Q: What does GFN1-xTB (tight binding) give for B3N2P (space group Imm2) (-1.5% biaxial strain in the (100) plane)?
A: The volume is 7.6 Å^3/atom.

Q: What does r2SCAN give for W$_5$Mo$_4$ (space group #139) (at a pressure of 2.5 GPa)?
A: The volume is 15.7 Å^3/atom.

Q: What does HSE06 give for Hf2CrN3 (space group Immm) (+0.75% biaxial strain in the (001) plane)?
A: The volume is 11.1 Å^3/atom.

Task: estimate the SevenNet-0 (machine-learned potential) result for WGe2 (space group P6222).
Answer: volume 15.4 Å^3/atom